formula	system	functional	remark	greatest depth of the Ar (below the host's highest atom, negative above it) [Å]
clean (100) surface of Si₀.₅Ge₀.₅ with a p(2×2) arrangement of buckled dimers	one impact of a neutral 15 eV Ar atom, incident along the normal, aimed at a point 0.1 Å from the highest atom, which is Ge, on a line that passes 0.09 Å from Ge at the top and 1.84 Å from Ge 1.7 Å below the top, slab at 0 K	r2SCAN molecular dynamics	the slab is thin for this impact; one trajectory, not a mean	-1.39